According to DFT-r2SCAN, MgCo8Al7 (Pm-3m, no. 221) has a net magnetic moment of 0.00 μB per atom.

According to r²SCAN+rVV10, Zn2PCl (I-42d, no. 122) has a net magnetic moment of 0.00 μB per atom.